First-principles data

Compound; Symmetry; Case; Theory; Remark; Conduction-band effective mass [m₀]
Mg5 O1 Se4; Immm; -; HSE06; -; 0.20
Ag1 La2 Li1 O2 S2; P-4m2; -; vdW-DF-C09; -; 0.40
Cd1 Mg1 Te3 Zn1; P6_3mc; -; BLYP; -; 0.09
monoclinic benzene (C6H6); -; at 3 gigapascals; r²SCAN+D3(BJ); -; 1.06
Be4 Cd1 S3 Te2; Imm2; -; PBEsol; -; 0.56
As1 Bi1 S3; R3m; -; MGGAC; -; 0.38
B1 Cu1 N4 Si4; P-43m; -; v2-sregTM; doubtful: the gap is so narrow that the bands may be inverted; 0.38
Al1 K1 O4 Si1; I-4; -1.5% isotropic strain within the (001) plane; optB88-vdW; -; 0.50